First-principles data

amorphous HfO2 with 6.7 OH per nm², carrying the product of O-H* + RuCp2 → O-Ru(C5H5)* + CpH, reaction Ru(C5H5)* + H2 → RuH(C5H5)* + H* (with that H on an atom that held the fragment), 1.19 nm² cell | optB88-vdW//r²SCAN+rVV10 (remark: not checked against measurements; one patch of a glass that a learned potential made) | apparent activation energy relative to the separated reactants: 0.64 eV | reaction energy to the adsorbed products, relative to the separated reactants: 0.60 eV
4H-SiC(0001):H (1 H per top Si), etch step (*C)3SiH + OH(g) → (*C)3Si• + H2O(g) (OH• taking H), 0.98 nm² cell | r²SCAN+rVV10 (remark: on the hexagonally stacked one of this polytype's two terraces) | ZPE(separated products) − ZPE(separated reactants): 0.11 eV
the gas-phase dissociative ionization e⁻ + SiH3(OtBu) → SiH3 + OtBu⁺ (rearranged) + 2 e⁻ | r²SCAN-D4//ωB97X-D3(BJ) (remark: not checked against measurements) | thermochemical threshold E_th(0 K): 10.33 eV
clean tungsten (110) surface, reaction SiH3(NSi2H6) → SiH2(NSi2H6)* + H* at a full inhibitor layer of (dimethylamino)trimethylsilane (bound by SiMe3(NMe2) → SiC5H14N* + ½ H2; 2.0 per nm²), 1.48 nm² cell, gas at 10 Pa | transition-state theory on r²SCAN+rVV10 (remark: not checked against measurements; assumes that the H is carried off; the inhibitors move aside, over an unknown barrier; with estimated vibrations) | lg(r_net / s⁻¹) per site, competing pathways excluded, T = 150 °C: 4.4 | lg(r_net / s⁻¹) per site, competing pathways excluded, T = 250 °C: 4.3 | lg(r_net / s⁻¹) per site, competing pathways excluded, T = 350 °C: 4.3
Al3Sc (scandium trialuminide) [Pm-3m], N interstitial (N_i), most stable site, N next to 4 Al and 2 Sc, N taken from N2 gas | DFT (r2SCAN) (remark: not checked against measurements) | solution energy without ZPE correction: -0.65 eV | E_sol (with ZPE): -0.64 eV
gaseous InH2(NH2), name: amidodihydridoindium | ωB97X-D3(BJ) | r(In-H) (center to ligand): 1.709 Å | R_In–N: 2.006 Å | bond angle ∠(H–In–H): 129 degrees | H–In–N valence angle: 115 degrees
hydroxylated (101) face of α-cristobalite (SiO2) bearing 4.9 Q³ silanols per nm², etch step (*O)3Si(CH3) + H2O(g) → (*O)3Si(OH) + CH4(g) (H2O replacing CH3), 1.63 nm² cell | rev-vdW-DF2//r²SCAN+rVV10 (remark: not checked against measurements) | ΔE_ads prior to reaction (< 0 when bound): -0.66 eV | relative energy of the separated products (separated reactants = 0): -1.08 eV | energy of reaction from infinitely separated reactants to surface-bound products prior to desorption: -1.23 eV | E_des of the gaseous product: 0.15 eV
gaseous S3⁻, doublet, anion of: trisulfur | ωB97X-D3(BJ) | lowest net atomic charge on S from Hirshfeld population analysis: -0.47 e | most positive S net atomic charge by Hirshfeld partitioning: -0.06 e | lowest Hirshfeld spin population on a single S atom: 0.30 | most positive spin population of an individual sulfur atom from Hirshfeld analysis: 0.40
HF-induced Si–N bond scission at the Si(NH2)2-NH unit of the silicon nitride model ring Si(NH2)2NH(SiH2NH)2 in water, 3 further explicit waters, etchant at 1 mol/L, associative path | LC-ωPBE-D3(BJ)/SMD//B3LYP-D4 (remark: this method missed its lab check; in ωB97M-V/SMD it lies below a neighboring minimum, so is no barrier from that side) | ΔG(separated reactants → TS2) at 25 °C (H transfer): 1.0 kJ/mol | Gibbs free energy of the fourth transition state (Si-N bond cleavage) relative to the separated reactants at 25 °C: -5.1 kJ/mol
Si(100)-(2×1), with one H on each dimer atom, then modified (H replaced by Cl: 1.7 per nm²), recoil ejection of Cl from the surface, kick along the outward normal to the Cl atom, which has 1 Cl-Si bond to the surface and is outermost, 1.18 nm² cell at 0 K | r²SCAN molecular dynamics (remark: this method missed its lab check on differences between elements' cohesive energies; from the kinematics of one elastic head-on hit from behind, so not a sputtering threshold) | minimum He ion energy needed to transfer the threshold recoil energy: 13.5 eV | minimum Ne ion energy needed to transfer the threshold recoil energy: 5.34 eV | minimum Ar ion energy needed to transfer the threshold recoil energy: 4.96 eV | minimum Kr ion energy needed to transfer the threshold recoil energy: 5.91 eV | minimum Xe ion energy needed to transfer the threshold recoil energy: 7.38 eV | electron energy at which the maximum energy transfer T_max equals the threshold recoil energy: 74.4 keV
atomic B on the Al-terminated θ-CuAl2(001) surface, 1.4 B atoms/nm², most stable site | RPBE on rescaled rev-vdW-DF2 geometries (remark: the same calculation in rev-vdW-DF2 missed its lab check on pure metals) | boron adsorption energy ΔE_ads referenced to BH3(g) − 3/2 H2(g) (negative values are exothermic): 0.04 eV
gas-phase dissociative electron attachment e⁻ + Ge(OEt) → Ge⁻ + OEt | PBE0-D3(BJ)//ωB97X-D3(BJ) (remark: not checked against measurements; a structure keeps a stray imaginary mode) | thermochemical threshold E_th(0 K): 2.22 eV